First-principles data

bare RuAl(110), surface Al atom (bonded to 6 Ru and 3 Al, and to 2 C and Cr of the adsorbate; 0.1 Å below the adsorbate-free surface's top heavy atom; one of 2 alike) beside intact adsorbed Cr(CO)6, coverage 1.00 per nm² by r2SCAN ΔSCF on r2SCAN+rVV10 geometries (remark: its lab check passed, but had no case like this; at best metastable, as a reacted form is lower) => XPS chemical shift of Al 2p3/2 from the substrate component 0.72 eV, initial-state contribution to the Al 2p3/2 core-level shift relative to the substrate peak 0.70 eV, final-state contribution to the Al 2p3/2 core-level shift relative to the substrate peak 0.02 eV
interstitial O in amorphous In-Ga-Zn-O with an In:Ga:Zn atomic ratio of 1:3:2, site hosting a peroxide anion at net defect charge 0, cation–O distances 1.92 Å (Ga) and 2.12 Å (Zn) for one atom, 1.89 Å (Ga) and 2.00 Å (Zn) for the other, electron chemical potential at the CBM, ½O$_{2}$ reference state by r²SCAN (remark: a learned potential made the glass; not checked against measurements, and a related check on crystals missed; one site in one model) => formation energy in charge state 0 0.78 eV, formation energy in charge state -2 -1.04 eV
reaction Ru(Me-amd)2* → Ru(CH3NC(CH3)NCH2)(Me-amd)* + H* on Ru(10-11), Me-amd: N,N'-dimethylacetamidinate by optB88-vdW//rev-vdW-DF2 (remark: this method puts whole depositions too far uphill) => ΔE$_{rxn}$ (species adsorbed separately) -0.24 eV
hydroxylated monoclinic ZrO2(-111), with 4.5 bridging OH per nm², carrying the product of O-H* + MoO2Cl2 → O-MoO2Cl* + HCl, reaction MoO2Cl* + H2 → MoHO2* + HCl, 10 Pa gas pressure, 1.33 nm² cell by transition-state theory on rev-vdW-DF2//r2SCAN+rVV10 (remark: not checked against measurements; the precursor's own reaction is doubtful) => log10 of the site-normalised net rate (s⁻¹) at 150 °C, parallel reactions not considered -16.1, log10 of the site-normalised net rate (s⁻¹) at 250 °C, parallel reactions not considered -12.5, log10 of the site-normalised net rate (s⁻¹) at 350 °C, parallel reactions not considered -10.1, log10 of the site-normalised net rate (s⁻¹) at 450 °C, parallel reactions not considered -8.3
a-Al$_{2}$O$_{3}$ (7.2 OH/nm²), reaction O-H* + AlMe2(OiPr) → O-AlMe2* + iPrOH (AlMe2(OiPr) = isopropoxodimethylaluminium) at a full inhibitor layer of (dimethylamino)trimethylsilane (bound by SiMe3(NMe2) + H* → SiC3H9* + C2H7N; 2.7 per nm²), supercell area of 1.11 nm² by r2SCAN+rVV10 (remark: not checked against measurements; one patch of a glass that a learned potential made; the slab has a lower form; the top may be a constrained point on the way into the layer) => ΔE$_{TS}$ (vs. separated reactants) -0.36 eV, inhibitor-induced shift in transition-state energy (inhibited minus uninhibited surface, each at its best site) 2.05 eV
ZnInGaO$_{4}$ (#160), Na$_{\mathrm{In}}$ center by HSE (remark: a charge may not be stable) => full width at half maximum of the emission band at 300 K for electron capture at charge -1 0.60 eV
Si, Ge$_{\mathrm{Si}}$-C$_{\mathrm{i}}$ complex, charge -1, spin 1/2, about Cs symmetry, nucleus: Si with 1 C at 1.80 Å, 2 Si at 2.32 Å and 1 Ge at 2.47 Å, 3.02 Å from the atom with the most spin by PBEsol on HSE06 geometries (remark: the isotropic part lacks core polarization) => ²⁹Si a$_{iso}$ -60.7 MHz, A$_{dip}$(²⁹Si) (A∥ = A$_{iso}$ + 2A_dip) -0.90 MHz
removal of one neutral CO fragment from the free CoBr(CO)⁻ ion to leave CoBr⁻ by ωB97M-V//ωB97X-D3(BJ) (remark: not checked against measurements; unsure, as CCSD(T) disagrees; spin-contaminated; a ground state's spin is unsure) => ΔE of dissociation at 0 K 1.82 eV
the reaction CH3CH(CH3)NCCH2* → CH3C(CH3)NCCH2* + H* on Si-terminated CoSi2(111) by harmonic transition-state theory on rev-vdW-DF2 (remark: this method missed its lab check on barriers) => log10 of the forward rate coefficient in s⁻¹ at 200 °C 2.0, log10 of the forward rate coefficient in s⁻¹ at 300 °C 3.9, log10 of the forward rate coefficient in s⁻¹ at 400 °C 5.3, log10 k$_{b}$ (s⁻¹ per site, unit coverages) at 300 °C 7.1, log10 γ at 300 °C, γ = reaction probability per gas-surface collision 0.0
gaseous Fe(OAc)3 by ωB97M-V//PBE0-D3(BJ) => energy of the quartet relative to the sextet 76.5 kJ/mol, energy of the doublet relative to the sextet 58.1 kJ/mol
β-Si3N4(0001) with 6.0 OH and 6.0 NH per nm², bis(ethylcyclopentadienyl)ruthenium adsorbed, 1.50 nm² cell, gas at 10 Pa by transition-state theory on optB88-vdW//r2SCAN+rVV10 (remark: not checked against measurements; the slab has a lower form) => base-10 logarithm of the equilibrium fractional coverage of the intact adsorbate at 250 °C, without reactions -4.7
amorphous InGaZnO_x (In/Ga/Zn molar ratio 3/1/2), In atom (bonded to 6 O at 2.07 to 2.41 Å), pristine, quenched model 4 by r2SCAN with semicore states (remark: such values missed their lab check, which had only other elements; a learned potential made the glass) => ¹¹⁵In NMR quadrupolar coupling parameter C_Q 240 MHz